orthorhombic B₃N₂As in Imm2 was studied in PBE, where its density of states within about 0.2 eV of the Fermi level equals 0.010 states/eV per atom. Within PBE, hexagonal Co₂PI in P-6m2 is found to have a density of states within about 0.2 eV of the Fermi level of 0.808 states/eV per atom and a mean Fermi velocity of 2.928 10⁵ m/s. Within SCAN, tetragonal lanthanum nickel phosphide LaNi₂P₂ in I4/mmm (uniaxially strained by +1% along [110]) (remark: doubtful: it relaxed to a cell whose proportions differ from the given one's by over 8%) is found to have a density of states within about 0.2 eV of the Fermi level of 0.551 states/eV per atom, an energy relative to the unstrained cell of 0.743 meV/atom and a uniaxial stress, positive in tension of 1.131 GPa. Within optB88-vdW, hexagonal tungsten molybdenum nitride W₄MoN₅ in P-6m2 (uniaxially strained by +1% along [0001]) is found to have a density of states within about 0.2 eV of the Fermi level of 0.541 states/eV per atom. Within PW91, orthorhombic titanium vanadium silicide Ti₃VSi₄ in Pmmm is found to have a density of states within about 0.2 eV of the Fermi level of 0.626 states/eV per atom. orthorhombic nickel monosilicide in Pmmn (uniaxial ε_[010] = +1.5%, ε⊥ = 0) was studied in PBE, where its density of states within about 0.2 eV of the Fermi level equals 0.281 states/eV per atom and its mean Fermi velocity equals 5.732 10⁵ m/s. tetragonal intermetallic Ag₆ZnTl in P4/mmm was studied in PBE (remark: doubtful: the k-mesh, or the interpolation on it, may be too coarse), where its density of states within about 0.2 eV of the Fermi level equals 0.292 states/eV per atom. monoclinic intermetallic AuCu₃Sn₄ in C2/m (sheared by +4.5% between the [010] and [100] axes) was studied in PBEsol, where its density of states within about 0.2 eV of the Fermi level equals 0.319 states/eV per atom and its energy relative to the unstrained cell equals 4.921 meV/atom. AlSb in Cmcm was studied in PBE+D3(BJ), where its density of states within about 0.2 eV of the Fermi level equals 0.341 states/eV per atom and its energy relative to the zinc blende structure equals 109.9 meV/atom. Within r²SCAN, face-centered cubic magnesium metal is found to have a density of states within about 0.2 eV of the Fermi level of 0.426 states/eV per atom and an energy relative to the R-3m structure of 16.55 meV/atom. tetragonal intermetallic TiCuAl₂ in P4/mmm (using the CoCuAl₂ cell parameters) was studied in PBE, where its density of states within about 0.2 eV of the Fermi level equals 0.399 states/eV per atom and its mean Fermi velocity equals 5.226 10⁵ m/s. Within PW91, orthorhombic palladium nickel silicide PdNiSi₂ in Pmn2₁ (biaxial ε∥ = -0.5%, (100) plane) is found to have a density of states within about 0.2 eV of the Fermi level of 0.259 states/eV per atom. Within PBE, CaCu5-type LaNi5 in P6/mmm is found to have a density of states within about 0.2 eV of the Fermi level of 0.977 states/eV per atom, a spin polarisation near the Fermi level of -39.34 % and a largest spin moment on one atom of 0.358 μB. Ti3Co2Al2 in C2/m (-1.5% biaxial strain in the (001) plane) was studied in PBE, where its density of states within about 0.2 eV of the Fermi level equals 0.855 states/eV per atom. Within RPBE, tetragonal calcium copper iron oxide Ca₂CuFeO₄ in P4/mmm ((001) in-plane biaxial strain of +3.6%, no out-of-plane cell relaxation) is found to have a density of states within about 0.2 eV of the Fermi level of 0.210 states/eV per atom, a spin polarisation near the Fermi level of -33.23 % and a largest spin moment on one atom of 3.190 μB. Within PBEsol, a nanosheet of TiWS₂Se₂ is found to have a density of states within about 0.2 eV of the Fermi level of 0.452 states/eV per atom.